Simulation summary

[r²SCAN] Li3SnSb3Te7 [#146]: compression modulus = 27 GPa
[r²SCAN] Co4Ge3Sb6Te3 [#148]: compression modulus = 90 GPa
[r²SCAN] NaLi3CaC18As [#156]: E_f = -0.16 eV/atom
[r²SCAN] NiBeSi [Pnma]: width of the photon-energy interval showing hyperbolic behaviour = 0.00 eV, chroma √(a*² + b*²) = 6, perceptual lightness L* = 79, colour coordinate a* = -3, b* component in CIE L*a*b* color space = 5, smallest principal value of ħω_p = 3.37 eV
[r2SCANh] MgTe [#225]: static dielectric constant κ = 23.5; vs experimental value: MgTe (β, wurtzite, P63mc): static permittivity 6.1
[r²SCAN] FeSi-type RuSi [#198]: mean linear thermal expansion coefficient at room temperature within the full quasi-harmonic approximation (r2SCAN) = 5.7 ppm/K, degree of cancellation of the positive thermal expansivity contribution by negative-γ phonon modes at room temperature (r2SCAN meta-GGA) = 0.00 %
[r2SCAN+U] LaNiO2(O2) [#2]: mean free path at which the normalized cumulative κph reaches 0.5 at room temperature in r²SCAN+U BTE calculations = 19.6 nm, four-phonon contribution to the total scattering rate of heat-carrying phonons at room temperature (BTE, r2SCAN+U) = 7.3 %
[r²SCAN] FePdSe [#129]: maximum local moment m_max = 3.31 μB, saturation magnetisation μ_0M_s = 0.00 T, magnitude of the spin polarisation P at the Fermi energy = 0.00 %, E(lowest non-FM order) − E(FM) = -145 meV per magnetic atom
[r2SCAN+U] FeTiO3 [#9]: compression modulus = 180 GPa; vs experimental value: FeTiO3 (ilmenite, R-3): bulk modulus 170 GPa
[r²SCAN] KBa11Ru4H24O3F [#6]: density ρ = 5.28 g/cm³, formation energy ΔEcp relative to the most competing phases = 36 meV per atom, energy of cohesion = 3.61 eV/atom
[r²SCAN] Mg5Ga6O14 [#12]: high-frequency dielectric constant ε∞ (r2SCAN) = 3.44
[r²SCAN] ZnGa2SnP4 [#121]: density ρ = 4.34 g/cm³, formation energy ΔEcp relative to the most competing phases = 7 meV per atom, energy of cohesion = 3.39 eV/atom
[GGA-PBEsol] TcRu5B12 [#189]: average volume per atom = 8.8 A^3/atom
[r²SCAN] AgScTe2 [#166]: magnetic moment per atom = 0.00 Bohr magnetons per atom
[r²SCAN] Sr2Rh4B3 [#5]: calculated bandgap = 0.00 eV
[r2SCAN+rVV10] Si5O9(C2O4) [#5]: magnetic moment per atom = 0.00 Bohr magnetons per atom